First-principles data

Calculations on the reaction SiH2(SiH3)-SiH3 + F⁻ (Si-Si cleavage, aqueous, Si cluster model) (3 extra explicit H2O, [etchant] = 1 M, associative pathway) with DLPNO-CCSD(T)/CBS//B3LYP-D4 plus ωB97M-V/SMD solvation (remark: this method missed its lab check; no saddle was found, so a constrained structure stands in for it) yield a ΔG(TS2, Si–Si cleavage) vs. separated reactants at 25 °C of 107.3 kJ/mol.